Computed values

Ag-Ga-Sn compound Ag8Ga6Sn (R-3) / r²SCAN / occupation n_5s per Sn atom: 1.7 / mean energy of the filled tin 5s states measured from the Fermi level: -6.53 eV / occupation n_5p per Sn atom: 2.4 / mean energy of the filled tin 5p states measured from the Fermi level: -2.99 eV
titanium niobium boride (Ti3Nb2B6) (Cmmm) / r²SCAN / ħω_p (intraband, unscreened): 4.21 eV / smallest principal value of unscreened ħω_p: 3.07 eV / energy of the lowest plasmon mode: 9.57 eV / solar absorptance at zero transmittance: 47 % / daylight transmission at 10 nm thickness: 24 % / width of the photon-energy range with hyperbolic dispersion: 0.00 eV
yttrium palladium arsenide (YPdAs2) (P4/nmm) / r²SCAN / average Bader charge of Y: 1.75 e / average Bader charge of Pd: -0.31 e / average Bader charge of As: -0.72 e
Pd-Ga compound Pd5Ga2 (Pnma) / r²SCAN / ρ × λ (worst axis): 29.5 ×10⁻¹⁶ Ω m²
lanthanum rhodium zinc antimonide (La2Rh4ZnSb3) (P-4m2) / r²SCAN / enthalpy of formation: -0.91 eV per atom
Cs2VAt5 (Fmm2) / r2SCAN+rVV10 / occupation n_5p per Cs atom: 6.0 / occupied Cs 5p band center relative to the valence band maximum: -8.22 eV / occupation n_3d per V atom: 3.6 / occupied V 3d band center relative to the valence band maximum: -1.37 eV / occupation n_6p per At atom: 5.4 / occupied At 6p band center relative to the valence band maximum: -1.80 eV
V2Fe3Zn2 (Cmmm) / r²SCAN / V-site Vzz: 1.11 ×10²¹ V/m² / EFG asymmetry parameter η at the V site: 0.30 / V quadrupolar coupling magnitude: 1.39 MHz / highest-frequency V NQR line: 0.296 MHz / Zn-site Vzz: 1.84 ×10²¹ V/m² / EFG asymmetry parameter η at the Zn site: 0.03
barium aluminum fluoride (Ba3Al2F12) (Pnnm) / r²SCAN / Pugh's ratio B/G: 1.94 / longitudinal elastic wave velocity (vl): 4.79 km/s / transverse sound velocity: 2.65 km/s / mean sound speed: 2.95 km/s / Debye characteristic temperature: 364 K / minimum lattice contribution to the thermal conductivity: 0.96 W/m·K